Simulation summary

Na2Th2In2N [P-3m1, no. 164] / r²SCAN+rVV10 / formation energy from the elements: -0.53 eV atom⁻¹
Ba7Cu8PdSi16O48 [P1, no. 1] / HSE06 / formation energy from the elements: -2.50 eV atom⁻¹
sodium metasilicate [Cmc2_1, no. 36] / r2SCAN / formation energy from the elements: -2.56 eV atom⁻¹; vs expt.: formation enthalpy = -2.6859 eV/atom (298 K)
Li12HgCd5S12 [Cmm2] / r²SCAN+rVV10 / formation energy from the elements: -1.15 eV atom⁻¹
ordered Ti3Sn2W1.5Mo0.5O16 [P1, no. 1] / r2SCAN / formation energy from the elements: -2.52 eV atom⁻¹
Sc2CrZrGe4Se12 [C2] / r²SCAN+rVV10 / formation energy from the elements: -0.90 eV atom⁻¹
Ga31ZrO48 [Cm, no. 8] / r2SCAN / formation energy from the elements: -2.10 eV atom⁻¹
CsBa6ScRu4O18 [P3m1, no. 156] / r²SCAN+rVV10 / formation energy from the elements: -2.36 eV atom⁻¹
WIr [Pnma] / r2SCAN / formation energy from the elements: -0.22 eV atom⁻¹
Ba2Zr9C6Bi4 [R-3] / r2SCAN / formation energy from the elements: -0.90 eV atom⁻¹
Na2Ge2O5 [P21/c] / HSE06 / formation energy from the elements: -1.80 eV atom⁻¹
ThPt5Si [P4/mmm] / r2SCAN / formation energy from the elements: -0.97 eV atom⁻¹